AlN in P63mc, Fe on Al's site at the perfect basal screw dislocation, Burgers vector 1/3⟨11-20⟩, line along ⟨11-20⟩, core structure: shuffle set, in the middle of a six-membered ring, one defect per 12.4 Å of line by r2SCAN meta-GGA -> nearest-neighbor distance of Fe at the dislocation core, charge state -1 2.03 Å, Loewdin partial charge of the iron atom at the dislocation core, for overall defect charge -1 1.29 e, Hirshfeld magnetic moment of Fe at the dislocation core in charge state -1 3.45 μB, distance from the dislocation core center to the most stable site, q = -1 1.3 Å, percentage excess in Voronoi volume, in the pristine core, at its preferred site in charge state -1 3.4 %